Within rev-vdW-DF2, CCHCHC adsorbed on the Rh(211) surface is found to have a nearest-neighbour C_ads–Rh_surf distance of 1.98 angstrom, an internal C-C bond length of the adsorbate of 1.46 angstrom and an intra-adsorbate C–H bond length of 1.10 angstrom.